Computed values

## CsSr4 (space group R-3m)
PBEsol results
calculated band gap: 0.00 eV

## ordered In0.6Ga0.2Al0.2N (space group R3m, #160)
r²SCAN results
hole mass (harmonic mean over directions): 0.248 m_e